Task: estimate the r2SCAN result for hexagonal intermetallic BaPd3Au2(20-21) (P6/mmm).
Answer: surface energy σ 1.11 J m⁻²

Q: What does r2SCAN give for Mn5Si3-type Y5Si3(10-10)?
A: The surface energy σ is 1.39 J m⁻².

Q: What does r2SCAN give for the (210) facet of tetragonal magnesium iridium zinc boride (Mg2Ir5ZnB2) (P4/mbm)?
A: The surface energy σ is 2.12 J m⁻².

Task: estimate the r2SCAN result for the (22-1) surface of Li3CuMg8In4S16 (Cm).
Answer: surface energy σ 0.51 J m⁻²

Task: estimate the r2SCAN result for the (11-20) surface of Fe2Co3Ge (P-3m1).
Answer: surface energy σ 2.24 J m⁻²

Q: What does r2SCAN give for the (21-31) facet of hexagonal zirconium ruthenium silicide (ZrRuSi) (P-62m)?
A: The surface energy σ is 2.36 J m⁻².

Task: estimate the r2SCAN result for rhombohedral intermetallic Zr2Mn3Ir(0001) (R-3m).
Answer: surface energy σ 2.17 J m⁻²

Q: What does r2SCAN+rVV10 give for monoclinic In2 Se1 Te2(021) (Cc)?
A: The surface energy σ is 0.49 J m⁻².

Q: What does r2SCAN give for the (111) surface of NbMoBN (Cmcm)?
A: The surface energy σ is 2.12 J m⁻².

Task: estimate the r2SCAN result for the (310) facet of cubic lithium niobium oxide (Li3NbO4) (I-43m).
Answer: surface energy σ 0.83 J m⁻²

Q: What does PBEsol give for the (211) facet of tetragonal titanium tungsten silicide (Ti2WSi2) (P4/mbm)?
A: The surface energy σ is 2.41 J m⁻².

Task: estimate the r2SCAN+rVV10 result for cubic ordered Hg0.125Cd0.875Te(210) (F-43m).
Answer: surface energy σ 0.52 J m⁻²

Task: estimate the r2SCAN+rVV10 result for tetragonal As1 In2 Se1(101) (P4/mmm).
Answer: surface energy σ 0.60 J m⁻²

Q: What does r2SCAN+rVV10 give for the (001) surface of Cu15Mg8Ge8MoTe32 (I-4)?
A: The surface energy σ is 0.60 J m⁻².

Task: estimate the LDA result for the (0001) facet of hexagonal yttrium gallium nitride (Y3GaN2) (P63/mmc).
Answer: surface energy σ 1.54 J m⁻²

Task: estimate the r2SCAN result for triclinic intermetallic LiSr3Pd(10-1) (P-1).
Answer: surface energy σ 0.41 J m⁻²

Task: estimate the r2SCAN+rVV10 result for rhombohedral As2 Ge1 Se4(0001) (R-3m).
Answer: surface energy σ 0.17 J m⁻²

Task: estimate the r2SCAN result for the (10-2) surface of Na2Mg2O3 (P21/c).
Answer: surface energy σ 0.80 J m⁻²

Q: What does r2SCAN+rVV10 give for hexagonal Nb3 Sb1 Te3(10-10) (P63/m)?
A: The surface energy σ is 0.84 J m⁻².

Task: estimate the r2SCAN result for the (21-30) facet of hexagonal cerium ruthenium boride (CeRu3B2) (P6/mmm) (remark: perhaps lowered by a distortion).
Answer: surface energy σ 2.25 J m⁻²

Task: estimate the r2SCAN result for triclinic ordered Na0.5Li1.5Nb4O11(011) (P1) (remark: perhaps lowered by a distortion).
Answer: surface energy σ 0.89 J m⁻²

Q: What does r2SCAN+rVV10 give for the (100) surface of Y3GaC (Pm-3m)?
A: The surface energy σ is 1.34 J m⁻².

Q: What does r2SCAN give for the (13-3) facet of monoclinic magnesium zinc sulfide (MgZn2S3) (Cc)?
A: The surface energy σ is 0.59 J m⁻².

Task: estimate the r2SCAN+rVV10 result for the (105) surface of LaSc4Au5 (P4/mmm).
Answer: surface energy σ 1.36 J m⁻²

Task: estimate the r2SCAN result for the (0001) facet of rhombohedral rubidium tantalum oxide (Rb8Ta6O19) (R-3).
Answer: surface energy σ 0.15 J m⁻²

Q: What does r2SCAN give for the (101) facet of orthorhombic samarium niobium nitride (SmNb2N4) (Pnma)?
A: The surface energy σ is 1.52 J m⁻².

Task: estimate the r2SCAN result for tetragonal ordered Ba0.125Ca0.875TiO3(110) (I-4m2).
Answer: surface energy σ 1.12 J m⁻²

Task: estimate the r2SCAN result for the (201) surface of LiNdTiO4 (P4/nmm).
Answer: surface energy σ 1.09 J m⁻²

Task: estimate the r2SCAN result for tetragonal intermetallic Mn3Co4Al(314) (I4/mmm).
Answer: surface energy σ 2.56 J m⁻²

Q: What does r2SCAN+rVV10 give for monoclinic ordered Mg0.6Hg0.4Se(30-2) (C2)?
A: The surface energy σ is 0.50 J m⁻².

Task: estimate the r2SCAN+rVV10 result for orthorhombic Cd1 Ga1 Sb1 Te1(100) (Pmn21).
Answer: surface energy σ 0.50 J m⁻²

Task: estimate the r2SCAN result for hexagonal intermetallic Gd2Sn(10-10) (P63/mmc).
Answer: surface energy σ 1.01 J m⁻²